First-principles data

[HISS] Ba2MgAu (R3m), lead incorporated on the magnesium sublattice (Pb_Mg), 1/7 substitution: D(E) averaged from about 0.4 eV below to about 0.4 eV above EF = 0.773 states/eV per atom
[rVV10] ordered AuBr0.5I0.5 (P42cm), 2D sheet, thickness of 4 layers: harmonic mean of the directional hole effective masses = 0.429 m₀
[optB88-vdW] La2Pd6P (R-3m), (0001) surface, 5.7 Å film: E_vac − EF = 4.53 eV
[AM05] Ti2Cr2AlC3 MAX phase, hafnium incorporated on the titanium sublattice (Hf_Ti), 25% Hf-doped: D(E) averaged from about 0.4 eV below to about 0.4 eV above EF = 0.572 states/eV per atom, near-EF spin polarization = 21.04 %, total spin magnetic moment of the cell = 3.827 Bohr magnetons, highest spin magnetic moment among all atomic sites = 1.036 Bohr magnetons
[DFT (PBEsol)] Ca3SeC3 (P-6m2): strong-absorption onset (α = 10 μm⁻¹) = 1.960 eV, reflectance at 589 nm = 29.04 %, n(589 nm) = 3.089, extinction coefficient k at 589 nm = 0.832, n(193 nm) = 2.129, extinction coefficient k at 193 nm = 1.655
[HSE06 hybrid DFT] TiVRuSn (F-43m), (110) surface, 4.4 Å film: calculated VBM–CBM gap = 0.00 eV
[HSE06 hybrid DFT] delta′-Ti2N, bismuth incorporated on the titanium sublattice (Bi_Ti), 1/20 substitution: D(E) averaged from about 0.4 eV below to about 0.4 eV above EF = 0.373 states/eV per atom
[r2SCAN meta-GGA] delta-WC, silicon incorporated on the carbon sublattice (Si_C), 12.5% Si-doped: a = 2.965 angstrom, c lattice constant = 2.898 angstrom, avg. dopant–NN distance (6 neighbors) = 2.329 angstrom, ΔV_atom/V_atom = 5.922 %
[r2SCAN+rVV10] ZnTe (R-3m), neutral zinc-site vacancy (V_Zn), simulation box of 28 atoms (remark: doubtful: the moment doesn't fit the electron count, so bands are partly filled on this k-mesh): total spin magnetic moment of the cell = 0.743 Bohr magnetons, highest spin magnetic moment among all atomic sites = 0.073 Bohr magnetons
[SevenNet-0+D3(BJ) (machine-learned potential)] BaLa2S4 (I-42d), chlorine incorporated on the sulfur sublattice (Cl_S), 1/16 substitution: substitution energy = -0.33 eV
[DFT (PBEsol)] BaGdO2 (R-3m), (11-20) surface plane, 7.1 Å thick: E_vac − EF = 2.60 eV
[DFT (PBEsol)] Ti2Nb3Ru5, slab model of the (100) surface, ~13 Å slab cut parallel to {211} of the cubic parent structure, with Co occupying the outermost Ru sites: mean NN distance = 2.538 angstrom, out-of-plane distance between the outermost atoms = 11.28 angstrom, distance from a substituted site to the nearest host atom in the film = 2.299 angstrom
[MS-PBEl] GaAlS2Se (Cm), (010) surface plane, 11.2 Å thick (remark: doubtful: it includes the strain energy of another functional's geometry): specific surface energy = 0.27 J m-2
[HISS] Zr4ZnO2 (P21/m): D(E) averaged from about 0.4 eV below to about 0.4 eV above EF = 0.372 states/eV per atom
[DFT (PBEsol)] NbAuAl (P63/mmc), (11-20) surface, 4.4 Å film: specific surface energy = 1.59 J m-2
[HISS] Sc5MnCu4 (P4/mmm), (101) surface plane, 12.5 Å thick: D(E) averaged from about 0.2 eV below to about 0.2 eV above EF = 0.493 states/eV per atom, near-EF spin polarization = -4.99 %, highest spin magnetic moment among all atomic sites = 3.978 Bohr magnetons